Simulation summary

Cu2CdO4 [I41/a, #88], (001)-plane biaxial strain: +3%
functional: MACE-MPA-0 (machine-learned potential)
cell volume per atom: 11.7 A^3/atom